DFT results

When the band of the N-H stretch of weakly hydrogen-bonded NH bonded to two Si (one mode per cell) at the reacting site after the step N-H* + HfCl4 → N-HfCl3* + HCl on β-Si₃N₄(0001) functionalized with NH₂ at 6.0/nm² and NH at 6.0/nm² (1.5 nm² surface cell) is calculated with DFT (PBEsol) (remark: not checked against measurements; the product may have lower forms; rough, from few k-points), the total in-plane IR intensity per cell (both components added) is 86 km/mol.
When the band of the bend of OH bonded to Hf and Si (mixed with the Si-O stretch of O bonded to Hf and Si; one mode per cell) at the reacting site before the step O-HfCl(OH)2* + H2O → O-Hf(OH)3* + HCl (earlier: HfCl4 binds at O-H and loses Cl as HCl, then H2O replaces the grafted group's Cl with OH, releasing HCl (twice)) on α-cristobalite SiO2(101) with 4.9 single silanols per nm² (1.6 nm² cell) is calculated with DFT (PBEsol) (remark: not checked against measurements), the IR intensity per cell from the dynamic dipole normal to the surface is 8.6 km/mol.
When the band of the bend of SiH bonded to two Si (mixed with the bend of H bonded to two Si; the lower in wavenumber of 2 such; one mode per cell) at the reacting site after the step Cl* + H* → HCl(g) (with both atoms from the first of two neighbouring top atoms that aren't dimerised (SiH-Cl and SiH-H); each site atom also has an outer H) on otherwise H-passivated Si(001)-(2×1) surface (2.4 nm² surface cell) is calculated with r²SCAN+rVV10 (remark: not checked against measurements; the product may have lower forms), the IR intensity per cell from the dynamic dipole normal to the surface is 0.1 km/mol.